- HfAgAu3 (Amm2): r2SCAN+SOC DOS within ~0.4 eV of EF 0.404 states/eV per atom
- Ti2RhNiSb2 (#160), Ga-on-Sb substitution (Ga_Sb) (next to 3 Ni, 1 Rh and 6 Ti), substitution level 1/8: TASK DOS within ~0.4 eV of EF 0.660 states/eV per atom
- Pd5Cu3 (Cmmm), Ag substituting for Cu (next to 2 Cu and 10 Pd), 1 in 12: HSE06 hybrid DFT DOS within ~0.4 eV of EF 0.503 states/eV per atom
- Ta3Mo2 (#123), neutral Mo-site vacancy (V_Mo) (site 1 of 2), 40-atom simulation cell: r2SCAN+D3(BJ) DOS within ~0.4 eV of EF 0.881 states/eV per atom
- TiIr2Ga (#123), Hf-on-Ti substitution (Hf_Ti), substitution level 1/8: HSE06 hybrid DFT DOS within ~0.4 eV of EF 0.261 states/eV per atom
- Ti3TaIn2C2 (#156), W-on-Ta substitution (W_Ta), substitution level 1/4: vdW-DF2 DOS within ~0.4 eV of EF 0.387 states/eV per atom
- Ti4Co (#87), Fe-on-Co substitution (Fe_Co), substitution level 1/5: AM05 DOS within ~0.4 eV of EF 1.357 states/eV per atom
- La3Pt2NiIn3 (#157), neutral Pt-site vacancy (V_Pt), 27-atom simulation cell: DFT (PBEsol) DOS within ~0.4 eV of EF 0.708 states/eV per atom
- Nb3VB4 (#8): r2SCAN meta-GGA DOS within ~0.4 eV of EF 0.267 states/eV per atom, enthalpy of mixing ΔH_mix from the Cmcm end members NbB and VB 45.09 meV/atom
- ZrIrAlGa (#36): DFT (PBEsol) DOS within ~0.4 eV of EF 0.500 states/eV per atom, enthalpy of mixing ΔH_mix from the Cmcm end members ZrIrGa2 and ZrIrAl2 -0.945 meV/atom
- TiGa2 (#141): vdW-DF-cx DOS within ~0.4 eV of EF 0.420 states/eV per atom
- nickel monoselenide (#166): rVV10 DOS within ~0.4 eV of EF 0.850 states/eV per atom
- RuCuZn2 (#123), neutral Ru-site vacancy (V_Ru), 32-atom simulation cell: vdW-DF-cx DOS within ~0.4 eV of EF 0.387 states/eV per atom
- GaBAsSb (#25): vdW-DF-C09 DOS within ~0.4 eV of EF 0.063 states/eV per atom
- Hf3Co3Ga (#63), neutral Hf on the Ga site (Hf_Ga), 42-atom simulation cell: r2SCAN meta-GGA DOS within ~0.4 eV of EF 0.756 states/eV per atom
- HfZrMoN3 (#187): HSEsol DOS within ~0.4 eV of EF 0.419 states/eV per atom
- Hf3V8Mo (#8): r2SCAN meta-GGA DOS within ~0.4 eV of EF 1.593 states/eV per atom
- FeNi6 (#139), Li-on-Ni substitution (Li_Ni) (site 3 of 3), x_Li = 16.7%: DFT (PBEsol) DOS within ~0.4 eV of EF 1.193 states/eV per atom, near-EF spin polarization -46.25 %, net spin magnetization integrated over the cell 5.196 μ_B, largest local spin magnetic moment μ_spin 2.572 μ_B
- Mg3AgIn12 (P4/mmm): HSE06 hybrid DFT DOS within ~0.4 eV of EF 0.346 states/eV per atom
- Ca4RhAu3 (#166): WC DOS within ~0.4 eV of EF 0.476 states/eV per atom
- Ca8As5Se (#82): HSE06 hybrid DFT DOS within ~0.4 eV of EF 0.423 states/eV per atom
- NaCl-type indium monoarsenide, Sc-on-In substitution (Sc_In), substitution level 1/16: r2SCAN-L DOS within ~0.4 eV of EF 0.519 states/eV per atom
- NbRh3 (#221), Ta-on-Rh substitution (Ta_Rh), x_Ta = 16.7%: r2SCAN meta-GGA DOS within ~0.4 eV of EF 0.626 states/eV per atom
- CrPd5P (#123), neutral P on the Cr site (P_Cr), 28-atom simulation cell: DFT (PBEsol) DOS within ~0.4 eV of EF 0.614 states/eV per atom, near-EF spin polarization 61.10 %, net spin magnetization integrated over the cell 10.99 μ_B, largest local spin magnetic moment μ_spin 3.230 μ_B
- TiNiSb (#216): DFT-LDA DOS within ~0.4 eV of EF 1.322 states/eV per atom
- TiVMo2N4 (#187), F-on-N substitution (F_N) (next to 3 Mo and 3 V), substitution level 1/16: optB88-vdW DOS within ~0.4 eV of EF 0.449 states/eV per atom
- Ru2Cl5I (#38): HSE06 hybrid DFT (remark: doubtful: a missing or small moment may come from starting with too little spin, or none) DOS within ~0.4 eV of EF 0.413 states/eV per atom
- CaPt2ZnSi (#129), neutral Si-site vacancy (V_Si), 30-atom simulation cell: GAM DOS within ~0.4 eV of EF 0.441 states/eV per atom
- L12 Ni3Fe, Ga-on-Fe substitution (Ga_Fe), substitution level 1/8: r2SCAN+rVV10 DOS within ~0.4 eV of EF 0.578 states/eV per atom, near-EF spin polarization -51.84 %, net spin magnetization integrated over the cell 37.79 μ_B, largest local spin magnetic moment μ_spin 3.198 μ_B
- dizirconium silicide (#140), Cd-on-Si substitution (Cd_Si), x_Cd = 25%: HSEsol DOS within ~0.4 eV of EF 0.538 states/eV per atom
- BaSrAgB2S6 (#8): r2SCAN+D3(BJ) DOS within ~0.4 eV of EF 0.130 states/eV per atom
- Zr3Co8Zn (#8), neutral Co on the Zr site (Co_Zr) (next to 12 Co and 4 Zr), 36-atom simulation cell: r2SCAN meta-GGA DOS within ~0.4 eV of EF 0.865 states/eV per atom, near-EF spin polarization -42.77 %, net spin magnetization integrated over the cell 32.4 μ_B, largest local spin magnetic moment μ_spin 1.794 μ_B